First-principles data

compound & functional & result \\
\hline
CH_S in free-standing monolayer 1T-PtS₂ & r2SCAN+rVV10 & most stable charge state for E_F at midgap -1 e \\
H-adatom-decorated W_Mo in isolated 1L 2H-MoTe₂ & dielectric-dependent range-separated hybrid r2SCAN & most stable charge state for E_F at midgap 1 e; largest stable q (signed) 1 e; smallest stable q (signed) -1 e \\
Mo-site Fe next to a S-site O in an unsupported 2H-MoS₂ monolayer & hybrid DFT (HSE06) & most stable charge state for E_F at midgap 0.00 e; largest stable q (signed) 1 e; smallest stable q (signed) -1 e \\
isolated niobium adatom on an unsupported 2H-WS₂ monolayer & rev-vdW-DF2 & most stable charge state for E_F at midgap 0.00 e \\
C on N's site beside a vacancy of N in free-standing monolayer h-BN & hybrid DFT (HSE06) & most stable charge state for E_F at midgap 0.00 e; largest stable q (signed) 1 e; smallest stable q (signed) -1 e \\
interstitial Cu inside the layer in free-standing monolayer 1T-PtSe2 & r2SCAN+rVV10 & most stable charge state for E_F at midgap 0.00 e \\
H-adatom-decorated Ru_W in isolated 1L 2H-WSe₂ & r2SCAN+rVV10 & most stable charge state for E_F at midgap 0.00 e \\
F adatom on the S side of free-standing monolayer Janus 2H-WSSe & r2SCAN+rVV10 & most stable charge state for E_F at midgap 0.00 e \\